Calculated properties

1. amorphous SiO$_2$ with a methylated surface, used as a model of SiOCH, having 2.8 Si-CH$_3$ and 1.4 OH per square nanometer, Hf(NO3)4 adsorbed, 1.45 nm² surface unit cell: transition-state theory on rev-vdW-DF2//r²SCAN+rVV10 (remark: not checked against measurements; one patch of a glass that a learned potential made; the slab may have a lower form) Arrhenius activation energy of molecular desorption (250 °C) 0.71 eV, log10 of the rate constant of molecular desorption in s⁻¹ (150 °C) 10.9, log10 of the rate constant of molecular desorption in s⁻¹ (250 °C) 12.5
2. polar orthorhombic ZrO$_2$ (space group Pca2_1) with 3.12% of the cations replaced by Y and 3.12% by Nb, 0 GPa, one Zr$_{30}$YNbO$_{64}$ quasirandom supercell, lowest of the unconstrained ferroelectric switching paths found, 32 formula units: HSE06 on r²SCAN+rVV10 geometries (remark: not checked against measurements) switching barrier 31.7 meV per formula unit
3. gas-phase reaction Si(SiCl3)(NMe2)3 → Si(NMe2)3 + SiCl3: ωB97M(2)//PBE0-D3(BJ) bond dissociation enthalpy at 298 K 355.5 kJ/mol
4. the gas-phase reaction BiF3 → BiF2 + F: PBE0-D3(BJ) (remark: not checked against measurements) bond dissociation enthalpy at 298 K 420.2 kJ/mol, reaction entropy at 298 K and 1 bar 140 J/(mol K)
5. Ga-doped layered hexagonal Zn$_{0.67}$Mg$_{0.33}$O with charge-compensating cation vacancies (Ga on 12.5%, vacancies on 6.25% of cation sites), layers held flat, zero stress, one Zn$_{23}$Mg$_{16}$Ga$_6$O$_{48}$ special quasirandom structure (SQS): LDA (remark: the same calculation in HSE06 missed its lab check) theoretical band gap (counting any defect levels) 1.30 eV
6. gas-phase dissociative ionization e⁻ + MoOCl(OtBu) → MoCl(OtBu) + O⁺ + 2 e⁻: B2GP-PLYP-D3(BJ)//ωB97X-D3(BJ) (remark: not checked against measurements) thermochemical threshold energy at 0 K 20.61 eV
7. β-Si$_3$N$_4$, germanium-vacancy pair (Ge$_{\mathrm{Si}}$–V$_{\mathrm{Si}}$), charge -2, on the N site with 3 Si at 1.73 Å, atom: Ge with 4 N at 1.80 to 1.88 Å, part of the defect: r²SCAN ΔSCF (remark: such values missed their lab check) core-level Ge 2p binding-energy shift (relative to Ge on Si's site at charge 0) -0.82 eV, initial-state part of the Ge 2p shift (relative to Ge on Si's site at charge 0) -0.73 eV, final-state (screening) part of the Ge 2p shift (relative to Ge on Si's site at charge 0) -0.09 eV
8. Si$_3$Ge (P-4m2) doped with tellurium to 2.5×10²⁰ cm⁻³ (2.08% of the germanium sites), non-SOC calculation, ordered alloy host at its undoped r2SCAN lattice constants, periodic neutral impurity array: r²SCAN (remark: the same calculation in HSE06 missed its lab check) theoretical change in the band gap on doping (between the host-like band edges) -0.148 eV
9. layered hexagonal ZnO (layers constrained to be planar) with 50% of the cations replaced by Mg atoms that fill adjacent basal planes one after another, Zn$_{24}$Mg$_{24}$O$_{48}$ supercell, cell shape and volume relaxed to zero stress: r²SCAN+rVV10 (remark: not checked against measurements) lattice constant a 3.455 Å, lattice constant c 4.275 Å
10. nitrided SiO$_2$/Si(110), O atom (bonded to 2 Si at 1.61 to 1.68 Å with an angle of 148°; 3.4 Å from the defect's centre; 0.5 Å into the amorphous SiO2 from the interface) at a Si dangling bond (backed by three Si, a centre of the Pb family) (charge -1; 0.6 Å into the Si from the interface) in a stack: PBEsol ΔSCF on HSE06 geometries (remark: atoms' shifts narrowly missed their lab check; one small model of the interface) core-level O 1s binding-energy shift (relative to the same atom without the defect) -0.48 eV, initial-state part of the O 1s shift (relative to the same atom without the defect) -0.48 eV, final-state (screening) part of the O 1s shift (relative to the same atom without the defect) 0.00 eV
11. monoclinic HfO$_2$ (P2$_1$/c), rhodium substituting for hafnium (Rh$_{\mathrm{Hf}}$), charge -3, atom: O with 2 Hf at 2.01 to 2.10 Å and 1 Rh at 2.10 Å, 2.1 Å from the defect: HSE06 ΔSCF on r²SCAN geometries (remark: such values missed their lab check) core-level O 1s binding-energy shift (relative to the same site in the perfect crystal) -1.01 eV, core-level O 1s binding-energy shift (relative to the mean over O's sites in the perfect crystal) -1.27 eV
12. pristine α-Al$_2$O$_3$(0001), ordered monolayer of the alcohol C8H18O (R-OH → RO* + H*, R = octyl, H* on a surface anion), 2.56 molecules/nm², 1 per cell: r²SCAN+rVV10 on rev-vdW-DF2 geometries (remark: not checked against measurements) reaction energy per molecule (from the uncoated surface and the gas, negative if favourable) -2.36 eV
13. wurtzite-type ZnO containing In at 4.17% of cation sites and charge-balancing cation vacancies at 2.08% of cation sites, 0 GPa, one Zn$_{45}$In$_2$O$_{48}$ quasirandom supercell, lowest of the unconstrained ferroelectric switching paths found, 48 formula units: HSE06 on r²SCAN+rVV10 geometries (remark: not checked against measurements) switching barrier 40.7 meV per formula unit
14. hexagonal AlN (P6$_3$mc), WZ, (10$\bar{1}$0)[$\bar{1}$2$\bar{1}$0] shear loading, other σ$_{ij}$ = 0: PBEsol (remark: the same calculation in r2SCAN missed its lab check) ideal shear strength (first peak of the true stress) 16.8 GPa
15. gaseous nPrSH, name: 1-propanethiol: binary-encounter-Bethe (BEB) theory on Hartree-Fock orbitals with an ωB97M-V threshold (remark: not checked against measurements) total electron-impact ionization cross section at 70 eV 12.0 Å², total electron-impact ionization cross section at 100 eV 11.6 Å², total electron-impact ionization cross section at 200 eV 9.00 Å², total electron-impact ionization cross section at 500 eV 5.18 Å², total electron-impact ionization cross section at 1000 eV 3.12 Å²
16. gaseous guan, name: the neutral radical of the N,N'-diisopropyl-2-dimethylamidoguanidinato ligand: ωB97M-V//ωB97X-D3(BJ) change in the cation's energy on relaxing from the neutral's geometry (the cation is rearranged) -2.82 eV, change in the anion's energy on relaxing from the neutral's geometry -0.19 eV
17. Ru interstitial in a-Nb$_2$O$_5$, E$_F$ = (E$_{VBM}$ + E$_{CBM}$)/2: r²SCAN (remark: not checked against measurements; a learned potential made the glass) most stable charge state 3 e
18. WOI$_2$/W(110) adsorption system: r²SCAN+rVV10//rev-vdW-DF2 (remark: the same calculation in rev-vdW-DF2 missed its lab check; some starts fell apart, so it may be short-lived) adsorption energy (negative if bound) -6.45 eV, formation energy (against W(s), HI(g), H2O(g) and H2(g)) -4.98 eV
19. antipolar orthorhombic (Pbca) ZrO2 with Gd on 6.25% of the cation sites, Ti on 3.12% of the cation sites and compensating vacancies on 1.56% of the O sites, stress-free, one quasi-random Zr29Gd2TiO63 cell: r²SCAN+rVV10 mean Bader charge of Gd 2.21 e, mean Bader charge of Zr 2.68 e, mean Bader charge of Ti 2.34 e, mean Bader charge of O -1.34 e
20. cubic Al$_2$Pt (Fm$\bar{3}$m), bound Cl–vacancy pair, with the vacancy on the Pt site,, Cl coordinated by 8 Al: PBEsol on rescaled r²SCAN geometries (remark: not checked against measurements; a lower, broken-up form of the interstitial isn't counted) binding energy of interstitial Cl to the vacancy (positive if they attract, without zero-point energy) 3.71 eV, binding energy of interstitial Cl to the vacancy (positive if they attract, with zero-point energy from r2SCAN) 3.72 eV
21. H-free a-SiO_xC_y with 9 at.% C (cell composition Si$_{42}$C$_{10}$O$_{64}$), reaction Si-C + HF → Si-F + H-C of one molecule with one Si-C bond, single typical site, bond length 1.89 Å, target Si coordination: 2 O and 2 C, leaving C coordination: 4 Si, angles to the bond at C: 84°, 103°, 112°: rev-vdW-DF2 on r²SCAN+rVV10 geometries (remark: barely checked against measurements; the glass is a bond-switching model; probably about 0.2 eV too low, to judge by coupled cluster on molecules) transition-state energy (relative to the free gas and the empty glass) 2.26 eV, activation barrier (from the molecule's lowest state beside the bond) 2.02 eV
22. the gas-phase dissociative ionization e⁻ + MoH2Cl4 → MoH2Cl3⁺ (rearranged) + Cl + 2 e⁻: B2GP-PLYP-D3(BJ)//ωB97X-D3(BJ) (remark: not checked against measurements; the neutral has a lower form) thermochemical threshold energy at 0 K 10.42 eV
23. HF-assisted Si(NH$_2$)$_2$(OH)-NHSiH$_3$ + H2O reaction (aqueous Si–N cleavage, silicon nitride cluster model), 3 extra explicit H2O, [etchant] = 1 M, associative pathway: r²SCAN-D4/SMD//B3LYP-D4 (remark: this method missed its lab check; probably overstates the barrier, as another protonated group would leave first; ωB97M-V's Si-N barriers are far below those from measured etch rates) Gibbs energy barrier at 25 °C (largest rise from the reactants or any minimum reached first, even off the path) 47.2 kJ/mol, log10 of the Eyring rate per bond in s⁻¹ (25 °C, 1 mol/L of etchant) 4.5
24. gaseous RuF4, 10 Pa in a N$_2$ background of 100 Pa: unimolecular rate theory on PBE0-D3(BJ) (remark: the same calculation in ωB97M-V missed its lab check on main-group rates) log10 of an upper bound on the total one-step unimolecular decomposition rate in s⁻¹ (100 °C) -31.2, log10 of an upper bound on the total one-step unimolecular decomposition rate in s⁻¹ (200 °C) -21.5, log10 of an upper bound on the total one-step unimolecular decomposition rate in s⁻¹ (300 °C) -15.3, log10 of an upper bound on the total one-step unimolecular decomposition rate in s⁻¹ (400 °C) -11.1
25. hexagonal La$_2$O$_3$ (P$\bar{3}$m1), germanium-vacancy pair (Ge$_{\mathrm{La}}$–V$_{\mathrm{O}}$), most favourable atomic arrangement for each defect charge: DD-r²SCAN (remark: not checked against measurements) relaxation volume (charge -1, Fermi level at the valence band top) 5.4 Å³, relaxation volume (charge -1, Fermi level at the conduction band bottom) 5.0 Å³, slope of the formation energy with tensile biaxial strain in the (001) plane (charge -1, Fermi level at the valence band top) -49 meV/%, slope of the formation energy with tensile strain under uniaxial stress along [100] (charge -1, Fermi level at the valence band top, minimum over orientations) -20 meV/%, slope of the formation energy with tensile strain under uniaxial stress along [100] (charge -1, Fermi level at the valence band top, maximum over orientations) -4 meV/%
26. gaseous SiMe2(NC4H8), name: dimethyl(pyrrolidino)silicon: PBE0-D3(BJ)//ωB97X-D3(BJ) (remark: not checked against measurements) vertical ionization energy 6.38 eV, adiabatic ionization energy 5.34 eV, vertical electron affinity 0.15 eV, adiabatic electron affinity 0.70 eV, anion vertical detachment energy 1.48 eV
27. gaseous [MnBr2]2: PBE0-D3(BJ) (remark: a ground state's spin is unsure) energy of the undecet relative to the singlet 7.3 kJ/mol
28. reaction Ru(C2H5)Cp(CO)2* → RuCp(CO)2* + C2H5* on Ru(0001) precovered with 10.1 O per nm², 1.59 nm² surface supercell: optB88-vdW//rev-vdW-DF2 (remark: the same calculation in rev-vdW-DF2 missed its lab check on clean surfaces' barriers) activation barrier from the adsorbed reactant 0.63 eV
29. gas-phase dissociative electron attachment e⁻ + SiCl2(OSiMe3) → SiCl2 + OSiMe3⁻: B2GP-PLYP-D3(BJ)//ωB97X-D3(BJ) (remark: not checked against measurements) thermochemical threshold energy at 0 K 1.06 eV
30. reduced-density amorphous InGaZnO$_4$ (ρ = 4.75 g cm⁻³), Zn atom (bonded to 4 O; 3.73 Å from the defect) at an O vacancy (charge 0; the missing O was bonded to 2 Ga and 1 Zn; nearest metals Ga at 2.1 Å, Ga at 2.4 Å, Zn at 2.6 Å, In at 3.6 Å and In at 3.6 Å): LAK on r²SCAN geometries (remark: such values missed their lab check; a learned potential made the glass) quadrupole coupling C_Q of ⁶⁷Zn -29.3 MHz
31. amorphous InGaZnO_x (In/Ga/Zn molar ratio 4/1/1), O atom (bonded to 4 In; 3.44 Å from the defect) at an O vacancy (charge +2; the missing O was bonded to 3 In and 1 Zn; nearest metals In at 2.4 Å, In at 2.6 Å, Zn at 2.6 Å, In at 2.7 Å and In at 3.3 Å): LAK on r²SCAN geometries (remark: such values missed their lab check; a learned potential made the glass) quadrupole coupling C_Q of ¹⁷O 3.11 MHz
32. cubic TiN (Fm$\bar{3}$m), substrate-free layer, 1.2 nm thick, parallel to the (110) plane, 8 atomic layers thick, [001] transport direction, T = 300 K: PBEsol on rescaled r²SCAN geometries (remark: not checked against measurements) ballistic conductance per width (Fermi level shifted by -0.2 eV) 13.9 G₀/nm, ballistic conductance per width (Fermi level shifted by -0.1 eV) 15.2 G₀/nm, ballistic conductance per width (Fermi level shifted by +0.1 eV) 16.2 G₀/nm, ballistic conductance per width (Fermi level shifted by +0.2 eV) 16.8 G₀/nm